Formula  Symmetry  System  Method  Remark  Result
TaInS2  P-6m2  +2.4% uniaxial strain along [0001]  r2SCAN  doubtful  energy relative to the unstrained structure 4.828 meV atom⁻¹
LuCuO2  P63/mmc  -  r2SCAN  -  bulk modulus B_0 106 GPa